Simulation summary

* ordered InP0.5Sb0.5 (P-4m2): MACE-MPA-0 (machine-learned potential) (remark: without LO-TO splitting) ω_max(Γ) 189 cm⁻¹
* CCl3F3Si (C2/m), at 3 GPa: SevenNet-l3i5+D3(BJ) (machine-learned potential) (remark: without LO-TO splitting) ω_max(Γ) 1134 cm⁻¹